Y2MgRu2 intermetallic (C2/c), 99Ru Mössbauer spectrum | DFT-r2SCAN | chemical isomer shift of Ru relative to ruthenium metal: 0.13 mm/s | Ru quadrupole coupling constant: 0.19 mm/s | ruthenium electric field gradient (Vzz): 2.44 ×10²¹ V/m² | ηQ(Ru): 0.56
RuRh3Ga4 intermetallic (P4/mmm), 99Ru Mössbauer spectrum | DFT-r2SCAN | chemical isomer shift of Ru relative to ruthenium metal: -0.65 mm/s | Ru quadrupole coupling constant: 0.00 mm/s | ruthenium electric field gradient (Vzz): -0.059 ×10²¹ V/m² | ηQ(Ru): 0.00
zinc ruthenium oxide ZnRu2O6 (P42/mnm), 99Ru Mössbauer spectrum | DFT-r2SCAN | chemical isomer shift of Ru relative to ruthenium metal: 0.04 mm/s | Ru quadrupole coupling constant: -0.22 mm/s | ruthenium electric field gradient (Vzz): -2.81 ×10²¹ V/m² | ηQ(Ru): 0.97
KTlRuCl6 (C2), 99Ru Mössbauer spectrum | r²SCAN+rVV10 | chemical isomer shift of Ru relative to ruthenium metal: -0.41 mm/s | Ru quadrupole coupling constant: 1.45 mm/s | ruthenium electric field gradient (Vzz): 18.8 ×10²¹ V/m² | ηQ(Ru): 0.83